DFT results

| crystal | space group | system | method | density of electronic states g(E) within roughly 0.4 eV on either side of the Fermi level [states/eV per atom] |
|---|---|---|---|---|
| L10 VIr | P4/mmm | Mo-on-vanadium substitution, 1 in 16 | optB88-vdW | 1.032 |
| Ca2Ag4ZnAl3 | P-4m2 | - | r2SCAN+rVV10 | 0.445 |
| Ti2Rh4Ni2B | I4/mmm | V substituting for Ti, 1 in 8 | HISS | 0.385 |
| CdI2-type ZrTe<sub>2</sub> | - | - | HSE12 | 0.126 |